Calculated properties

At the HSE06 level, Cl on O's site in cubic Y2O3 (space group Ia-3) (net spin 0 μB at charge +1 and 1 μB at charge 0) (remark: the host also self-traps holes; such energies were too low in their lab check) shows a vertical emission energy if radiative (hole capture at charge 0) of 3.58 eV.
According to r2SCAN on HSE06 geometries, Sc on Al's site next to Ti on Al's site in wurtzite AlN (space group P63mc) (charge -1, spin 1, about Cs symmetry, nucleus: N with 2 Al at 1.81 Å, 1 Ti at 2.03 Å and 1 Sc at 2.05 Å, 2.03 Å from the atom with the most spin) (remark: in a test radical the isotropic part was over 25% off the all-electron value) has an isotropic ¹⁴N hyperfine coupling a of -1.95 MHz and an axial ¹⁴N hyperfine coupling b (A∥ = a + 2b) of -0.66 MHz.
At the harmonic transition-state theory on RPBE//rev-vdW-DF2 level, chlorine transfer to the surface (Al(CH3)2Cl* → Al(CH3)2* + Cl*) on θ-CuAl2(001) with Al termination and an initial I adatom density of 6.8 nm⁻² (periodic surface cell of 1.46 square nanometres) (remark: the saddle has no imaginary mode on a rigid slab; the surface itself rearranges; any barrier to entering the layer is left out; may be too fast, as any rise to the separated fragments isn't counted) shows a log10 of the reaction probability per collision from the gas (300 °C, if the layer doesn't block it) of -19.0.
According to rev-vdW-DF2, Ir(MeCp)(chd) adsorbed on Ir(211) precovered with 1.6 (MeCp) per nm² (1.82 nm² cell, chd: 1,3-cyclohexadiene) (remark: an adsorbate's ring lies on the surface, and has nearly left its metal) has a shortest bond from adsorbate Ir to surface Ir of 2.58 Å, a shortest bond from adsorbate C to surface Ir of 2.10 Å, a longest C-C bond length within the adsorbate of 1.55 Å and a longest Ir-C bond length within the adsorbate of 2.19 Å.
At the r2SCAN level, an O atom (bonded to 1 Ga and 2 Zn; 2.71 Å from the defect) at an O vacancy with one H 2.3 Å away (charge -1; as H on metal; the missing O was bonded to 2 Ga and 1 Zn; the metals nearest to the vacant site are Ga at 1.6 Å, Ga at 1.8 Å, Zn at 2.5 Å, Zn at 2.9 Å and Zn at 3.3 Å) in a-GaZnO (Ga:Zn = 1:5) (remark: not checked against measurements; a learned potential made the glass; metals trap two of the electrons, and in HSE06 such forms are almost never as stable as charge +1; without the cell's charged background, about 0.2 eV higher per unit of positive charge; with the core hole its sign may differ) shows an initial-state O 1s binding-energy shift (relative to its element's mean in the defect-free film) of -0.07 eV and an initial-state O 1s binding-energy shift (relative to the same atom without the defect) of 0.01 eV.
According to r2SCAN, a Ga atom (bonded to 4 O; 3.25 Å from the defect) at an O vacancy (charge 0; the missing O was bonded to 2 Ga and 1 Zn; nearest metals Ga at 1.2 Å, Ga at 1.6 Å, Zn at 2.1 Å, Zn at 2.8 Å and Ga at 3.2 Å) in a-GaZnO (Ga:Zn = 1:1) (remark: such values missed their lab check; a learned potential made the glass) has a quadrupole coupling C_Q of ⁷¹Ga of 15.5 MHz and a field-gradient asymmetry η of 0.88.
According to PBEsol on r2SCAN geometries, Cr diffusing by the vacancy mechanism in TaN (space group P-62m) (Ta-site substitutional–vacancy pair, vacancy also on the Ta site) (remark: not checked against measurements; activation energies built on it missed their lab check) has a migration barrier (within the (001) plane) of 4.40 eV, a upper bound on the migration barrier (in all three dimensions) of 4.68 eV and a top of the highest hop in which the guest moves (above the lowest guest-vacancy pair) of 2.22 eV.
At the LAK on r2SCAN+rVV10 geometries level, V-doped 2H-MoTe2 (P63/mmc) with 2% of Mo sites substituted (2.6×10²⁰ cm⁻³) (layered bulk, neutral dopants in a periodic supercell, undoped r2SCAN+rVV10 lattice parameters, without SOC) (remark: the same calculation in HSE06 missed its lab check) shows a calculated change in the band gap (undoped host with as many holes in jellium) of 0.000 eV.
According to r2SCAN, the F-vacancy pair (FN–VGa) in wurtzite GaN (Cs-symmetric defect, net charge +1) (remark: the ground state's spin is unsure) has a mean distance from F to 3 Ga neighbours (for the defect's F) of 2.083 Å and a net spin moment of 2 μB.
According to r2SCAN+rVV10, GaAs(110) (initially clean) + 2.2 HBr(ads) per nm² (in-plane supercell area: 1.35 nm2) (remark: this method missed its lab check on level shifts) has a shift of the vacuum level from the unmodified surface (against the potential deep in the slab) of 0.61 eV.
According to r2SCAN+rVV10//rev-vdW-DF2, AlH(CH3)2 adsorbed on Al/Ir-terminated IrAl(110) precovered with 3.9 Al per nm² (1.02 nm² cell) (remark: the same calculation in rev-vdW-DF2 missed its lab check on clean surfaces; it may split as it lands) has an adsorption energy (negative if bound) of -2.05 eV.
According to r2SCAN, a Ga atom (bonded to 4 O; 3.88 Å from the defect) at an O vacancy holding one H (charge +1; as H on metal; the missing O was bonded to 2 Ga and 1 Zn; nearest metals Ga at 1.8 Å, Ga at 2.2 Å, Zn at 2.4 Å, Ga at 2.9 Å and Ga at 3.1 Å) in a-GaZnO (Ga:Zn = 5:1) (remark: such values missed their lab check; a learned potential made the glass; the sign means little, as η is near 1) has a quadrupole coupling C_Q of ⁷¹Ga of -10.4 MHz and a field-gradient asymmetry η of 0.93.
At the r2SCAN+rVV10 level, a zero-bias junction of FE Hf0.5Zr0.5O2(001) (Pca2_1) with Ta-terminated TaN(111) on both sides (8 cation layers thick, ordered alloy, rock-salt TaN strained to match the film, abrupt interfaces, single domain, polarization referenced to cubic fluorite, 1/2 extra H per outermost cation at the top interface, polarization pointing toward that interface) (remark: not checked against measurements; an electrode reconstructed; an electrode reconstructed in the reference capacitor; includes any change in the interface's reconstruction) shows an energy change from the stoichiometric interface (relative to H2 at 0 K, uncorrected) of -1.10 eV per H added.
According to r2SCAN-D4//ωB97X-D3(BJ), the gas-phase protolysis Ru(CH2CHCH2)2(cod) + HCl → Ru(CH2CHCH2)(cod)Cl + CH3CHCH2 (cod: 1,5-cyclooctadiene) (remark: the same calculation in ωB97M-V missed its lab check on activation energies) has a transition-state enthalpy at 298 K (relative to the separated reactants, singlet path, step 1 of 2) of 45.4 kJ/mol.
According to ωB97M-V on a saddle from the learned potential OrbMol-v2, the gas-phase ligand exchange Cu(P(CH3)3)(acac) + Si2H6 → CuH(P(CH3)3) + CH3C(O)CHC(CH3)OSiH2SiH3 (acac: acetylacetonate) (remark: not checked against measurements; DFT didn't confirm this saddle) has a transition-state electronic energy relative to the separated reactants (singlet path) of 61.7 kJ/mol.
According to ωB97M-V//ωB97X-D3(BJ), the gas-phase reaction RuCp2 + Si(OCH3)(OSiH3)3 → Ru(CH3O)Cp + Si(OSiH3)3(cyclo[CHCHCHCHCH]) (second reactant: a molecular model of a methoxy group; surface modeled: silica) (remark: not checked against measurements; another of the model's groups binds in the highest saddle, which may lie too low; a lower saddle may exist) has a transition-state enthalpy at 298 K (relative to the separated reactants, singlet path, step 1 of 2) of 224.0 kJ/mol.
According to HSE06, the Al-F pair (AlHf–FO) in ordered Hf0.5Zr0.5O2 (space group Pc) (polar orthorhombic phase, Hf and Zr in alternate (001) planes, charge +1, spin 1/2, on the O site with 2 Hf and 1 Zr at a mean 2.11 Å, about C1 symmetry, nucleus: Hf with 7 O at 2.01 to 2.46 Å, 2.46 Å from the atom with the most spin) (remark: a lower, rearranged state exists; the isotropic part lacks core polarization) has an isotropic ¹⁷⁷Hf hyperfine coupling a of -8.60 MHz and an axial ¹⁷⁷Hf hyperfine coupling b (A∥ = a + 2b) of -0.62 MHz.
At the HSE06 on r2SCAN geometries level, an O atom (bonded to 3 In and 1 Zn; 3.01 Å from the defect) at an O vacancy with one H 3.4 Å away (charge -1; as H on metal; the missing O was bonded to 1 In, 1 Ga and 2 Zn; the metals nearest to the vacant site are In at 1.4 Å, In at 2.1 Å, In at 2.1 Å, Zn at 3.0 Å and Ga at 3.4 Å) in amorphous In-Ga-Zn oxide (In:Ga:Zn = 4:2:3) (remark: such values missed their lab check; a learned potential made the glass; metals trap two of the electrons, and in HSE06 such forms are almost never as stable as charge +1) shows a quadrupole coupling C_Q of ¹⁷O of 2.09 MHz.
According to rev-vdW-DF2, Ru(10-11) with one Ru atom 4.4 Å below the surface replaced by Ga has a height of Ga above the clean surface's top atoms of -4.36 Å, a displacement of Ga from the lattice site of 0.01 Å, a distance from Ga to the nearest Ru of 2.67 Å, a Bader charge of Ga of 0.42 e and a largest displacement of a host atom of 0.06 Å.
At the r2SCAN+rVV10 level, the etch step (*C)2(*CF)CF + H(g) → (*C)(*CF)CHF + *C• (H• breaking the C-C back bond) on diamond(100)-(2×1), with one F on each dimer atom (1.01 nm² cell) (remark: not checked against measurements) shows an adsorption energy before reaction (negative if bound) of -0.04 eV and a reaction energy (from the separated reactants to the product) of 1.19 eV.
At the PBEsol at r2SCAN's lattice level, P on Si's site next to interstitial H in ZrSiO4 (space group I41/amd) (charge -2, C1 symmetry) (remark: the structure may be metastable in r2SCAN) shows a bond length H-P (at the defect) of 1.414 Å.
According to r2SCAN molecular dynamics, the recoil ejection of Si(CH3) from the surface of amorphous SiO2 grafted with 4.1 Si-CH3 per nm² (30.63 eV center-of-mass recoil of Si(CH3) along the outward normal, with its Si atom 2.25 Å below the highest atom and 3 Si-O bonds to the substrate, cell area 1.45 nm², T = 0 K, one trajectory) (remark: a learned potential made the glass) has a gain in potential energy (at 4.61 fs) of 2.08 eV, a gain in potential energy (at 9.22 fs) of 5.33 eV, a gain in potential energy (at 13.86 fs) of 8.35 eV, a gain in potential energy (at 19.49 fs) of 11.00 eV, a gain in potential energy (at 25.76 fs) of 13.17 eV and a gain in potential energy (at 33.51 fs) of 15.15 eV.
According to HSE06 on r2SCAN geometries, an O atom (bonded to 1 In, 1 Ga and 1 Zn; to 2 In, 1 Ga and 1 Zn without the defect; 3.05 Å from the defect) at an O vacancy (charge 0; the missing O was bonded to 2 In and 1 Ga; nearest metals In at 1.4 Å, Ga at 1.8 Å, In at 2.9 Å, In at 3.3 Å and Zn at 3.5 Å) in a-InGaZnO (In:Ga:Zn = 3:1:1) (remark: such values missed their lab check; a learned potential made the glass; includes a lasting rearrangement of the glass) has a quadrupole coupling C_Q of ¹⁷O of 5.96 MHz.
According to r2SCAN, C on O's site in wurtzite ZnO (space group P63mc) (net spin 0 μB at charge +6 and 1 μB at charge +5, in a metastable form at charge +6) (remark: one charge is never the lowest (negative U); an unsure charge correction; one vibration describes it poorly; one charge would lose its carrier to a band; from an extrapolated curve; such values missed their lab check) has a Huang Rhys factor (charge +5, from the geometry of charge +6) of 61.
At the transition-state theory with Eckart tunneling on PW6B95-D3(BJ)//ωB97X-D3(BJ) level, the gas-phase formation of MoO2(OH)2 and HCl from MoO2(OH)Cl and H2O by protonolysis (remark: the same calculation in ωB97M-V missed its lab check on rates) shows a log10 of the rate constant in cm³ molecule⁻¹ s⁻¹ (100 °C, high-pressure limit) of -20.8, a log10 of the rate constant in cm³ molecule⁻¹ s⁻¹ (200 °C, high-pressure limit) of -19.3, a log10 of the rate constant in cm³ molecule⁻¹ s⁻¹ (300 °C, high-pressure limit) of -18.3 and a log10 of the rate constant in cm³ molecule⁻¹ s⁻¹ (400 °C, high-pressure limit) of -17.6.
According to RPBE on r2SCAN geometries, a substitutional La impurity at the Hf site (LaHf) in HfN (space group Fm-3m) (chemical-potential range limited by precipitation of the pure elements or by vacancies forming spontaneously, without other compounds as competing phases) (remark: not checked against measurements) has a solution energy (Hf-rich, La from bulk La) of 1.37 eV and a solution energy (N-rich, La from bulk La) of 0.60 eV.
According to r2SCAN-D4//ωB97X-D3(BJ), the gas-phase dissociation InMe2(iPr-amd) → InMe2 + iPr-amd (iPr-amd: N,N'-diisopropylacetamidinato) (remark: not checked against measurements) has a bond dissociation energy at 0 K of 3.51 eV.
At the r2SCAN on HSE06 geometries level, the Mg-Si pair (MgHf–SiHf) in HfO2 (space group Pca21) (charge -3, spin 1/2, about C1 symmetry, nucleus: O with 1 Si at 1.68 Å and 2 Hf at 2.17 to 2.21 Å, 1.68 Å from the atom with the most spin) (remark: the electron may be partly the host's own; the sign means little, as η is near 1) shows a quadrupole coupling eQVzz/h of ¹⁷O of 2.94 MHz.
According to ωB97X-D3(BJ), gaseous GeCl3(hfac)⁺ (doublet, cation of: trichloro(hexafluoroacetylacetonato)germane) has a shortest Ge-Cl distance (center to ligand) of 2.064 Å, a longest Ge-Cl distance (center to ligand) of 2.077 Å, a shortest Ge-O distance (center to ligand) of 1.950 Å, a longest Ge-O distance (center to ligand) of 3.000 Å, a smallest Cl-Ge-Cl angle of 113 degrees and a largest Cl-Ge-Cl angle of 120 degrees.
According to r2SCAN+rVV10, the band of the C-N stretch of NH bonded to C and two Co (one mode per cell) at the reacting site after the step aniline → NHPh* + H* (aniline dissociates at a bond to H) on bare Co(0001) (0.8 nm² cell) (remark: not checked against measurements; the product may have lower forms) has an infrared intensity (per cell, field normal to the surface) of 1.0 km/mol.
According to r2SCAN, a Pt interstitial defect (Pt_{i}) in ordered Mg0.25Zn0.75Se (space group P-43m) (alloy with an ordered atomic arrangement) has a Bader charge of the Pt atom (defect charge +1) of -0.36 e and a Bader charge of the Pt atom (defect charge 0) of -0.54 e.
At the r2SCAN with HSE06 band edges level, a substitutional Pb impurity at the B site (PbB) in zinc-blende BN (growth conditions chosen to minimise the dopant's formation energy, chemical potentials of 0 eV (Pb) and -1.6 eV (B) referenced to the elements) (remark: not converged with the cell's size; not checked against measurements) shows a formation energy with Fermi level at valence band top (charge +1) of 10.14 eV and a formation energy with Fermi level in mid gap of 13.03 eV.